DFT results

* titanium dioxide (Fd-3m), 1.5 GPa: PBE lattice parameter a 8.359 angstrom, ρ_calc 1.816 g/cm³, mean nearest-neighbour (NN) spacing 1.810 angstrom, mean distance d_avg of the 4 nearest atoms from the Ti site 1.810 angstrom; vs expt.: TiO2 (rutile, P42/mnm) at ambient pressure: density 4.1 g/cm³ (powder)
* tetragonal CaTiO3 (I4/mcm), -1% biaxial strain in the (001) plane: PBE lattice parameter a 5.355 angstrom, c-axis length 7.880 angstrom, ρ_calc 3.996 g/cm³, mean nearest-neighbour (NN) spacing 2.050 angstrom, minimum distance from Ca to its nearest neighbors 2.433 angstrom, maximum first-shell bond length around calcium 2.678 angstrom; vs expt.: unstrained CaTiO3 (orthorhombic perovskite, Pnma): density 4.03 g/cm³ (from X-ray cell); unstrained CaTiO3 (tetragonal I4/mcm): a = 5.498, c = 7.783 Å (high-temperature phase, above 1498 K transition)
* PbCdF4 (P4/mmm), -1.5% uniaxial strain along [110]: PBE lattice parameter a 4.006 angstrom, c-axis length 5.846 angstrom, ρ_calc 7.004 g/cm³, mean nearest-neighbour (NN) spacing 2.438 angstrom, minimum distance from Cd to its nearest neighbors 2.416 angstrom, maximum first-shell bond length around cadmium 2.416 angstrom
* cadmium zinc fluoride (CdZnF4) (Cmmm): PBEsol lattice parameter a 6.966 angstrom, cell length b 7.012 angstrom, c-axis length 3.304 angstrom, ρ_calc 5.223 g/cm³, mean nearest-neighbour (NN) spacing 2.064 angstrom
* SnSi3C4 (Amm2), ε_[100] = -1.6%, uniaxial: PBEsol lattice parameter a 3.148 angstrom, cell length b 6.415 angstrom, c-axis length 9.130 angstrom, ρ_calc 4.521 g/cm³, mean nearest-neighbour (NN) spacing 1.909 angstrom, minimum distance from Sn to its nearest neighbors 2.067 angstrom
* Nb2CN (Imma), +1% uniaxial strain along [100]: PBE lattice parameter a 4.473 angstrom, cell length b 4.430 angstrom, c-axis length 17.93 angstrom, ρ_calc 7.921 g/cm³, mean nearest-neighbour (NN) spacing 2.194 angstrom, minimum distance from C to its nearest neighbors 2.170 angstrom
* gallium aluminum phosphide (GaAl2P3) (Cm), ε_[001] = +4.5%, uniaxial: PBE lattice parameter a 20.03 angstrom, cell length b 3.859 angstrom, c-axis length 6.673 angstrom, ρ_calc 2.790 g/cm³, mean nearest-neighbour (NN) spacing 2.390 angstrom, minimum distance from Ga to its nearest neighbors 2.393 angstrom
* AuSbS2 (P3m1): PBEsol lattice parameter a 4.458 angstrom, c-axis length 5.853 angstrom, ρ_calc 6.312 g/cm³, mean nearest-neighbour (NN) spacing 2.434 angstrom